Calculated properties

When rhombohedral As$_2$CaCu$_4$ (#166) is calculated with r2SCAN, the ratio of the second-largest to the largest principal plasma energy is 1, the solar absorptance of a flat surface is 55 %, the T$_{vis}$ (daylight, 10 nm thick film) is 23 %, the −ε′/ε″ (800 nm) is 0.00, the optical reflectance for 800 nm light is 47 % and the difference in reflectivity between polarization directions at a wavelength of 800 nm is 2 points. When cubic Ag$_3$PSe$_4$ (#215) is calculated with HSE06, the computed E$_g$ is 0.35 eV. We ran r2SCAN+rVV10 on orthorhombic AlAsGe$_2$Si$_2$ (#31) and found that its volume is 21.7 Å^3/atom. We ran r2SCAN on tetragonal AlC$_2$P (#115) and found that its volume is 10.5 Å^3/atom. We ran r2SCAN on HfMnFe4 (F-43m) and found that its crystallographic density D$_x$ is 9.45 g cm⁻³, its energy above the convex hull of competing phases is 1 meV per atom, its E$_{coh}$ is 4.84 eV per atom and its DOS at the Fermi level is 0.61 per eV per atom. When Th3PaC4 (C2/m) (spin-orbit: if heavy) is calculated with Ziman's formula (on r2SCAN's electron-phonon coupling, with PBEsol's spin-orbit correction), the (1/ρ)(dρ/dT) of the phonon-limited resistivity at room temperature in r2SCAN with any SOC correction is 0.410 % per K. When orthorhombic K$_2$PdPoSe (#44) is calculated with vdW-DF-cx, the volume is 30.4 Å^3/atom. When Ge2SeS (Pmn21) is calculated with r2SCAN+D4, the crystallographic density D$_x$ is 4.70 g cm⁻³. When triclinic CuK$_3$O$_3$ (#2) is calculated with r2SCAN+U, the rigidity modulus is 17 GPa and the modulus of elasticity is 45 GPa. We ran r2SCAN on the orthorhombic NbRu$_2$Ti (110) surface (#65) and found that its E$_{vac}$ − E$_F$ is 3.89 eV. When monoclinic beryllium orthovanadate (#5) is calculated with r2SCAN, the volume is 10.3 Å^3/atom. When Hf2V3Si (P63/mmc) is calculated with r2SCAN, from the Fermi surface, the average plasma frequency is 1.61 eV. We ran r2SCAN+rVV10 on Tm5S7 (C2/m) and found that its lowest plasma energy ħω_p over all polarisations is 1.01 eV, its ratio of the second-largest to the largest principal plasma energy is 0.48, its solar absorptance of a flat surface is 76 %, its T$_{vis}$ (daylight, 10 nm thick film) is 86 %, its −ε′/ε″ (1064 nm) is 0.00 and its optical reflectance for 1064 nm light is 30 %. We ran r2SCAN on rhombohedral GeSc$_2$Se (#166) and found that its rigidity modulus is 51 GPa and its modulus of elasticity is 125 GPa. We ran r2SCAN on RuBe2Si (Fm-3m) and found that its net magnetic moment μ is 0.00 μB per atom. We ran r2SCAN, from the optical spectrum on trigonal Ag$_5$Al$_{33}$Au$_5$Ga$_2$N$_{35}$ (#156) (wavelength: 555, thickness: 200) and found that its intraband plasma energy ħω_p is 2.82 eV. When monoclinic ClF$_5$Mn$_3$ (#8) is calculated with r2SCANh, the formation energy per atom is -2.78 eV per atom. When monoclinic ClCs$_6$S (#12) is calculated with vdW-DF3-opt2, the formation energy per atom is -0.91 eV per atom. We ran r2SCAN+D4 on trigonal C$_2$Sc$_2$Ta (#164) and found that its crystallographic density D$_x$ is 6.84 g cm⁻³ and its DOS at the Fermi level is 0.288 per eV per atom. We ran r2SCAN+rVV10, with independent particles on rhombohedral AsGeIn$_2$Li (#160) and found that its optical constant k of the film at 365 nm is 2.48 and its index of refraction of the film at 365 nm is 3.80. We ran r2SCAN on monoclinic BaOs$_3$ReSi$_4$ (#6) and found that its formation energy per atom is -0.39 eV per atom. When a PmCu2BS4(10-12) slab (P3_121) is calculated with r2SCAN, the surface energy per unit area is 0.62 J/m^2. We ran HSE06, on the structure from r2SCAN, of the electrons alone, at long wavelengths on TiTaVO6 (P-421m) and found that its linear birefringence is 0.106 and its real part of the refractive index is 2.343. When trigonal Mo$_2$O$_6$W (#162) is calculated with r2SCAN+U, the formation energy per atom is -2.08 eV per atom. We ran r2SCAN, quasi-harmonic to first order on rhombohedral Mn$_3$Si$_4$Tc (#146) and found that its average linear CTE at room temperature (r2SCAN) is 8.5 10⁻⁶/K, its r²SCAN mean coefficient of linear thermal expansion (CLTE) between 300 and 1000 K is 9.1 10⁻⁶/K, its average Grüneisen parameter at room temperature (r2SCAN) is 1.42 and its isochoric temperature derivative of pressure at room temperature from r2SCAN is 4.14 MPa/K. When tetragonal CdLuTl$_5$Zr (#123) is calculated with r2SCAN, the net magnetic moment μ is 0.00 μB per atom. When monoclinic ordered Sn$_{0.125}$Ge$_{0.875}$B$_3$ (#8) is calculated with HSE06, the volume is 10.8 Å^3/atom. We ran r2SCAN on monoclinic As$_4$Si$_3$ (#12) and found that its bulk modulus is 25 GPa. When trigonal Cd$_4$Ge$_2$MgSe$_3$Te$_4$ (#156) is calculated with r2SCAN, the rigidity modulus is 17 GPa and the modulus of elasticity is 44 GPa. We ran r2SCAN on Ba7Ru8O24 (Pm-3m) (remark: the magnetic order is undecided) and found that its net magnetic moment μ is 0.48 μB per atom. When monoclinic AlCsHgTe$_3$ (#14) is calculated with r2SCAN, the volume is 41.7 Å^3/atom. When the orthorhombic GaMg$_2$N$_4$Sb (010) surface (#31) is calculated with r2SCAN, the ionization potential is 4.93 eV.